Computed values

an YRhPdIn(110) slab in F-43m (d_slab = 9.4 Å) was studied in HSE06 hybrid DFT, where its calculated band gap equals 0.0 eV.
A slab cut parallel to the (110) plane of Pd2Au8Ag (thickness ≈ 8 Å, indices referred to the ordered cell, Ni substituted for the outermost Au) was studied in r2SCAN meta-GGA, where its calculated band gap equals 0.0 eV.
Within HSE06 hybrid DFT, the (101) surface of MnFe2Ni3 in P4/nmm (9.9 Å film) is found to have a calculated band gap of 0.0 eV.
a MgRuCoSi(110) slab in F-43m (d_slab = 10.3 Å) was studied in HISS, where its calculated band gap equals 0.0 eV.
Y5ZrSb6 in C2/m was studied in r2SCAN+SOC, where its calculated band gap equals 0.0 eV.
Within optB88-vdW, Ag2SiTe3 in P21/c is found to have a calculated band gap of 0.5 eV.
Within DFT (PBEsol), a NaBC(11-20) slab in P63/mmc (d_slab = 8.4 Å) is found to have a calculated band gap of 1.2 eV.
a Ba2Ga3Si(11-20) slab in P-6m2 (d_slab = 8.6 Å) was studied in HSE06 hybrid DFT, where its calculated band gap equals 0.0 eV.
Within HSE06 hybrid DFT, a ScZrBi(100) slab in P4/nmm (d_slab = 10.6 Å) is found to have a calculated band gap of 0.0 eV.
Within TASK, the (100) surface of Ga2Al3P5 in C2 (12.9 Å film) is found to have a calculated band gap of 1.1 eV.
SrCaPdNiAs4 in P1 was studied in DFT (PBEsol), where its calculated band gap equals 0.0 eV.
NaP in P212121 was studied in r2SCAN meta-GGA, where its calculated band gap equals 1.2 eV.
Within WC, Mg10SeSTe8 in C222 is found to have a calculated band gap of 2.3 eV.
La2Pd2PAsO2 in P4mm was studied in HSE06 hybrid DFT, where its calculated band gap equals 0.0 eV.
Within HSE06 hybrid DFT, a slab cut parallel to the (110) plane of IrIn2 (t ≈ 9 Å, outermost In atoms replaced with Mg) is found to have a calculated band gap of 0.0 eV.
Within WC, a LiTlSe2(110) slab in I-42d (d_slab = 6.3 Å) is found to have a calculated band gap of 1.3 eV.